First-principles data

Compound, Symmetry, Case, Method, Remark, Result, lab value
RbScGeCl₆, "P312, trigonal", -, DFT (r2SCAN), -, computed band-gap energy 3.46 eV, -
VFe₄AlSi₂, "R-3m, rhombohedral", -, DFT-PBEsol, without LO-TO splitting, maximum zone-center phonon frequency (no LO-TO splitting) 391 1/cm, -
Ti₃Al₃Si₂C₄, "P-3m1, trigonal", -, hybrid DFT (HSE06), without LO-TO splitting, maximum zone-center phonon frequency (no LO-TO splitting) 746 1/cm, -
MgPdO₃, "P6₃22, hexagonal", -, r2SCAN+D3(BJ), -, ε(0) 11.7, -
YHgNS, "R-3m, rhombohedral", -, DFT (LDA), doubtful: it includes the strain energy of another functional's geometry, formation energy per atom -0.91 eV per atom, -
BeCdSnSiP₄, "I-4, tetragonal", -, hybrid DFT (HSE06), -, computed minimum direct energy gap 2.114 eV, -
aluminum niobate, "P2/c, monoclinic", under biaxial strain of +2% in the (100) plane, hybrid DFT (HSE06), -, computed minimum direct energy gap 4.740 eV, -
niobium pentoxide, "Pmmn, orthorhombic", -, PET-MAD-S 1.6 (machine-learned potential), -, directionally averaged lattice thermal conductivity κL at 300 K 8.082 W/(m K); lattice thermal conductivity (κxx + κyy + κzz)/3 at 300 K with one isotope per element 8.088 W/(m K), "Nb2O5 (amorphous): thermal conductivity = 1 W/(m K) (film, 298 K, before heating, picosecond thermoreflectance)"
LiMoOsIn, F-43m, -, DFT-PBEsol, without LO-TO splitting, maximum zone-center phonon frequency (no LO-TO splitting) 419 1/cm, -
In₂BiSbS₆, "Pmn2₁, orthorhombic", under biaxial strain of +0.75% in the (100) plane, hybrid DFT (HSE06), -, frequency of the lowest Γ-point optical mode (negative values denote imaginary frequencies) 19.45 1/cm, -
Pb₂SrS₃, "Immm, orthorhombic", -, DFT (r2SCAN), doubtful, electron band mass 0.28 m_e, -
WNi₂Au, "P4/mmm, tetragonal", fixed WNi₂Cu cell, DFT (r2SCAN), -, mean distance to the closest neighbouring atom 2.521 Å; mean distance d_avg of the 12 nearest atoms from the Au site 2.596 Å, -
cinnabar-type CdTe, P3121, -0.5% uniaxial strain along [1-100], DFT (r2SCAN), -, "energy difference ΔE with respect to the unstrained lattice 0.110 meV atom⁻¹; σ (uniaxial, tension positive) -0.223 GPa", -
YCuIn, "P6₃/mmc, hexagonal", fixed ScCuIn cell, DFT (r2SCAN), -, "mean density of states in a window of roughly ±0.2 eV centred on EF 0.536 states/eV per atom; direction-averaged Drude plasma frequency 5.509 eV; ab-plane unscreened plasma frequency 4.381 eV; bare c-axis plasma frequency ωp,c 7.256 eV; (ρλ)_avg over directions 10.61 10⁻¹⁶ Ω m²; in-plane ρλ product 16.24 10⁻¹⁶ Ω m²", -
GaAl₅P₆, "P-4m2, tetragonal", -, GFN1-xTB (tight binding), -, average volume per atom 21.6 A^3/atom, -
Ag2ZnF4, I-4, -, HISS+SOC, -, incompressibility 26 GPa, -